formula; space group; system; theory; remark; result
molybdenum disilicide (MoSi2); I4/mmm, #139; (001) cleavage through a layer of substitutional B on Si sites, C11b-type structure, B coverage 2.44 nm⁻² (1 per 4 in-plane primitive cells), neutral supercell, cut across a 1.33 Å interplanar gap, both faces Si-terminated; r2SCAN; -; decohesion stress at 2.2 Å opening without atomic relaxation 5.33 GPa
molybdenum (Mo); Im-3m, #229; (100) cleavage through a layer of substitutional P on Mo sites, 2.52 P atoms/nm² (1 per 4 primitive surface cells), charge-neutral supercell, cleaved between atomic layers 1.58 Å apart; r2SCAN; r2SCAN probably overstates the clean faces' magnetism; "decohesion stress at 0.25 Å opening without atomic relaxation 29.5 GPa; decohesion stress at 0.45 Å opening without atomic relaxation 37.8 GPa; decohesion stress at 0.58 Å opening without atomic relaxation 39.0 GPa; decohesion stress at 0.65 Å opening without atomic relaxation 38.7 GPa; decohesion stress at 0.9 Å opening without atomic relaxation 35.1 GPa; decohesion stress at 1.4 Å opening without atomic relaxation 24.4 GPa"
titanium trialuminide (TiAl3); I4/mmm, #139; brittle cleavage parallel to the (101) crystallographic plane, tI8 D0₂₂, Al/Al termination, cut between layers 0.87 Å apart; r2SCAN; r2SCAN probably overstates the clean faces' magnetism; "decohesion stress at 0.15 Å opening without atomic relaxation 11.2 GPa; decohesion stress at 0.3 Å opening without atomic relaxation 18.4 GPa; decohesion stress at 0.45 Å opening without atomic relaxation 22.7 GPa; decohesion stress at 0.6 Å opening without atomic relaxation 24.8 GPa; decohesion stress at 0.71 Å opening without atomic relaxation 25.2 GPa; decohesion stress at 0.8 Å opening without atomic relaxation 24.9 GPa"
cobalt disilicide (CoSi2); Fm-3m, #225; (111) cleavage through a layer of substitutional Sn on Si sites, fluorite-type structure, 2.05 Sn per nm² (1 per 4 primitive surface cells), charge-neutral cell, cleaved between atomic planes 1.53 Å apart, Si-terminated on both sides; r2SCAN; -; "decohesion stress at 0.25 Å opening without atomic relaxation 23.8 GPa; decohesion stress at 0.45 Å opening without atomic relaxation 26.6 GPa; decohesion stress at 0.65 Å opening without atomic relaxation 24.5 GPa; decohesion stress at 0.9 Å opening without atomic relaxation 19.4 GPa; decohesion stress at 1.4 Å opening without atomic relaxation 7.92 GPa; decohesion stress at 2.2 Å opening without atomic relaxation 1.96 GPa"
TiN; Fm-3m; cleavage through a sheet of W on Ti sites in the (100) plane, 2.79 W per nm² or 1 per 4 primitive cells of the plane, neutral cell, cut between atomic planes 2.12 Å apart, with Ti and N outermost on both sides; r2SCAN; -; decohesion stress at 2.2 Å opening without atomic relaxation 2.64 GPa